When C trapped at a vacancy of O in RuO2 [P4_2/mnm, No. 136] (C coordinated by 3 Ru) is calculated with DFT-r2SCAN (remark: run without spin, though r2SCAN would give the crystal moments), the d_min(C-Ru) is 1.82 Å and the off-center displacement of C from the vacancy at the nearest ideal O site is 0.12 Å.